Computed values

At the DFT-r2SCAN level, Ir on Zn's site in MgZn3Se4 (P-43m) (an ordered alloy) (remark: the spin is unsure) shows a local moment on the Ir atom (charge 0, in its PAW sphere) of 1.81 μB and a local moment on the Ir atom (charge -1, in its PAW sphere) of 1.26 μB.